First-principles data

| formula | space group | case | functional | computed VBM–CBM gap [eV] | experiment |
|---|---|---|---|---|---|
| GeSb2SeTe3 | - | sheet, -1.5% biaxial strain in its plane | revPBE | 0.48 | - |
| B2 CoAl | Pm-3m | +2% biaxial strain in the (001) plane | r2SCAN | 0.00 | unstrained CoAl (Pm-3m): band gap 0 eV (metallic, no gap) |